Ir<sub>2</sub>CoS<sub>5</sub> [P2<sub>1</sub>/m] by r2SCAN+rVV10 → theoretical bandgap energy 0.42 eV
NiMgGeO<sub>4</sub> [Imma] by HSE06 → theoretical bandgap energy 5.03 eV
RbAgMoS4 [I-4] by HSE06 → theoretical bandgap energy 2.11 eV
Ta<sub>2</sub>Sn<sub>3</sub>CaO<sub>12</sub> [C2/c] by r2SCAN+rVV10 → theoretical bandgap energy 2.81 eV
MnWN2 [R3m] by HSE06 → theoretical bandgap energy 0.95 eV
BiRhRuO6 [P21/m], no spin by r2SCAN+rVV10 → theoretical bandgap energy 0.00 eV
LiTa3Ir3AlSn2 [Imm2] by HSE06 → theoretical bandgap energy 1.37 eV
Sb<sub>2</sub>F<sub>5</sub> [Cmmm] by r2SCAN+rVV10 → theoretical bandgap energy 0.00 eV